{"compound": "the gas-phase oxidative addition Ru(Me-amd)2(CO) + CH3CH2I → Ru(Me-amd)2(C2H5)I(CO)", "system": "Me-amd: N,N'-dimethylacetamidinate", "method": "transition-state theory with Eckart tunneling on PW6B95-D3(BJ)//ωB97X-D3(BJ)", "remark": "the same calculation in ωB97M-V missed its lab check on rates; may be far slower at low pressure; backside and radical paths weren't searched", "log10(k_∞/cm³ molecule⁻¹ s⁻¹) at 100 °C": -24.0, "log10(k_∞/cm³ molecule⁻¹ s⁻¹) at 200 °C": -22.3, "log10(k_∞/cm³ molecule⁻¹ s⁻¹) at 300 °C": -21.2, "log10(k_∞/cm³ molecule⁻¹ s⁻¹) at 400 °C": -20.3}
{"compound": "oxidative addition reaction RhCl(CO) + PH3 → RhH(PH2)Cl(CO) in the gas phase", "method": "transition-state theory with Eckart tunneling on r2SCAN-D4//ωB97X-D3(BJ)", "remark": "the same calculation in ωB97M-V missed its lab check on rates; in ωB97M-V at 300 °C it's limited by collisions, so only an upper bound; needs a change of spin, so may be far slower; another path, which needs no crossing of spins, may set the rate; overstated, as the saddle lies below the reactants; may be far slower at low pressure", "log10(k_∞/cm³ molecule⁻¹ s⁻¹) at 100 °C on the singlet surface": -9.4, "log10(k_∞/cm³ molecule⁻¹ s⁻¹) at 200 °C on the singlet surface": -9.3, "log10(k_∞/cm³ molecule⁻¹ s⁻¹) at 300 °C on the singlet surface": -9.3, "log10(k_∞/cm³ molecule⁻¹ s⁻¹) at 400 °C on the singlet surface": -9.3}
{"compound": "vapor-phase ligand metathesis of RhCl3 with GeH4 giving RhHCl2 and GeH3Cl", "method": "transition-state theory with Eckart tunneling on PBE0-D3(BJ)//ωB97X-D3(BJ)", "remark": "not checked against measurements; in ωB97M-V at 300 °C it's limited by collisions, so only an upper bound; a ground state's spin is unsure; needs a change of spin, so may be far slower; another path, which needs no crossing of spins, may set the rate; overstated, as the saddle lies below the reactants", "log10 of the HPL rate coefficient (cm³ molecule⁻¹ s⁻¹) on the triplet PES at 100 °C": -9.5, "log10 of the HPL rate coefficient (cm³ molecule⁻¹ s⁻¹) on the triplet PES at 200 °C": -9.5, "log10 of the HPL rate coefficient (cm³ molecule⁻¹ s⁻¹) on the triplet PES at 300 °C": -9.4, "log10 of the HPL rate coefficient (cm³ molecule⁻¹ s⁻¹) on the triplet PES at 400 °C": -9.4}
{"compound": "gas-phase silylation W((CH3)3CN)2(N(CH3)2)2 + Si2H6 → W((CH3)3CN)2(N(CH3)2)(SiH3) + SiH3N(CH3)2", "method": "transition-state theory with Eckart tunneling on r2SCAN-D4//ωB97X-D3(BJ)", "remark": "not checked against measurements", "log10(k_∞/cm³ molecule⁻¹ s⁻¹) at 100 °C": -28.4, "log10(k_∞/cm³ molecule⁻¹ s⁻¹) at 200 °C": -25.9, "log10(k_∞/cm³ molecule⁻¹ s⁻¹) at 300 °C": -24.3, "log10(k_∞/cm³ molecule⁻¹ s⁻¹) at 400 °C": -23.1}
{"compound": "protonolysis of Si(CH3)2(N(CH3)2)(OCH3) by CH3OH in the gas phase, yielding Si(CH3)(N(CH3)2)(OCH3)2 and CH4", "method": "transition-state theory with Eckart tunneling on PW6B95-D3(BJ)//ωB97X-D3(BJ)", "remark": "the same calculation in ωB97M-V missed its lab check on rates", "log10(k_∞/cm³ molecule⁻¹ s⁻¹) at 100 °C": -39.2, "log10(k_∞/cm³ molecule⁻¹ s⁻¹) at 200 °C": -34.3, "log10(k_∞/cm³ molecule⁻¹ s⁻¹) at 300 °C": -31.0, "log10(k_∞/cm³ molecule⁻¹ s⁻¹) at 400 °C": -28.7}
{"compound": "gas-phase reaction WCl5 + HBr → WBrCl4 + HCl", "method": "transition-state theory with Eckart tunneling on PBE0-D3(BJ)//ωB97X-D3(BJ)", "remark": "the same calculation in ωB97M-V missed its lab check on rates; strong spin-orbit coupling is left out", "log10(k_∞/cm³ molecule⁻¹ s⁻¹) at 100 °C": -13.6, "log10(k_∞/cm³ molecule⁻¹ s⁻¹) at 200 °C": -13.5, "log10(k_∞/cm³ molecule⁻¹ s⁻¹) at 300 °C": -13.3, "log10(k_∞/cm³ molecule⁻¹ s⁻¹) at 400 °C": -13.2}
{"compound": "the gas-phase protolysis Sn(CH3)F3 + HF → SnF4 + CH4", "method": "transition-state theory with Eckart tunneling on CCSD(T)//ωB97X-D3(BJ)", "remark": "the same calculation in ωB97M-V missed its lab check on rates; its basis overbinds saddles with such heavy atoms, so the barrier is probably too low", "log10(k_∞/cm³ molecule⁻¹ s⁻¹) at 100 °C": -31.2, "log10(k_∞/cm³ molecule⁻¹ s⁻¹) at 200 °C": -27.5, "log10(k_∞/cm³ molecule⁻¹ s⁻¹) at 300 °C": -25.0, "log10(k_∞/cm³ molecule⁻¹ s⁻¹) at 400 °C": -23.2}
{"compound": "the gas-phase ligand exchange Hf(N(CH3)2)3Cp + Si2H6 → HfH(N(CH3)2)2Cp + CH3N(CH3)SiH2SiH3", "method": "transition-state theory with Eckart tunneling on r2SCAN-D4//ωB97X-D3(BJ)", "remark": "not checked against measurements", "log10(k_∞/cm³ molecule⁻¹ s⁻¹) at 100 °C": -21.4, "log10(k_∞/cm³ molecule⁻¹ s⁻¹) at 200 °C": -20.2, "log10(k_∞/cm³ molecule⁻¹ s⁻¹) at 300 °C": -19.5, "log10(k_∞/cm³ molecule⁻¹ s⁻¹) at 400 °C": -18.9}